First-principles data

## Zr7Bi16SiO40 (space group Cm, no. 8)
r2SCANh results
volume: 13 Å³/atom

## HfBi (space group Cmcm), (041) surface
r2SCAN results
work function: 4.1 eV

## HfPd5Si (space group P4/mmm), (001) surface
r2SCAN results
surface energy: 1.8 J/m2

## IrFeO4 (space group I41md, no. 109)
r2SCAN+rVV10 results
formation energy: -1.2 eV/atom

## Zr5Sc3N8 (space group R-3m, no. 166), species: O2
r2SCAN results
energy given off on taking up O2: 8.42 eV per molecule
mass that the first step takes up as O2: 2.3 %

## BaGe2P2 (space group P42mc, no. 105)
HSE06 with spin-orbit coupling where it matters, averaged at 300 K, over all directions results
mean hole mass in HSE06: 0.35 mₑ

## Au3Zr2 (001) surface (space group P4/nmm, no. 129)
r2SCAN+rVV10 results
surface energy: 1.9 J/m2

## RuTa3S8 (space group Imm2)
r2SCAN results
magnetic moment: 0.0 μB/atom

## Cu16Al15SbSe16S16 (space group C2)
r2SCANh results
formation energy: -0.9 eV/atom

## Ti2CO (space group R-3m)
r2SCAN results
density: 5.14 g/cm³
energy above competing phases: -9 meV/atom
cohesive energy: 6.91 eV/atom
states at Fermi level: 0.41 per eV per atom

## orthorhombic PbO
r2SCAN results
holes' distance to the next band at their edge: 0.39 eV

## Al3Ac2Si (space group Pmm2, no. 25)
r2SCAN results
volume: 27 Å³/atom

## Sn2ZnMgO6 (space group R3, no. 146)
r2SCAN results
magnetic moment: 0.0 μB/atom

## zinc-blende MgO
HSE06 results
theoretical least direct gap: 5.27 eV
experiment: MgO (rock-salt, Fm-3m): band gap 7.8 eV (approximate)

## La3Al4Si6 (space group P-3m1)
r2SCAN results
density: 4.07 g/cm³
energy above competing phases: 1 meV/atom
cohesive energy: 4.69 eV/atom
states at Fermi level: 0.34 per eV per atom

## TaCsN2 (space group I-42d, no. 122)
HSE06+D3 results
magnetic moment: 0.0 μB/atom

## Mo6CdSe8 (10-11) surface (space group R-3, no. 148)
r2SCAN results
work function: 5.1 eV

## AgCuHgSiS4 (space group I-4)
HSE06 results
complexity factor of the holes in HSE06: 1.6
hole mass in HSE06, in the lightest direction: 1.09 mₑ
hole mass in HSE06, in the heaviest direction: 1.24 mₑ
least vertical distance from the holes' band to the next, near its edge, in HSE06: 0.03 eV
assured complexity factor of the holes in HSE06: 1.3
assured density-of-states mass of the holes in HSE06: 1.34 mₑ

## VO (010) surface (space group Pmmn, no. 59)
the study of adsorption in HSE06+D4 (starting from r2SCAN's structures) results
adsorption energy of OH by HSE06+D4: -1.13 eV

## Zr8V15O56As (space group R3, no. 146)
r2SCAN results
magnetic moment: 0.0 μB/atom

## Cs4Au3 (space group I-43d), (211) surface
r2SCAN results
remark: on the second side of (211), next to Cs
energy of H2's fragments side by side in r2SCAN: 0.27 eV

## Ga4SnSb2Te (space group I-42m)
evGW0 from r2SCAN results
least direct gap by evGW0: 0.67 eV

## Ag2KPS4 (space group I-42m, no. 121)
r2SCAN results
electronic permittivity by r2SCAN: 5.46

## MoI2 (space group Cmce, no. 64)
r2SCAN+rVV10 results
bulk modulus: 15 GPa